RPBE gives Sn/Os(0001) (single adatom) (remark: the same calculation in r2SCAN+rVV10 missed its lab check on barriers) a hopping barrier along the easiest diffusion direction of 0.098 eV.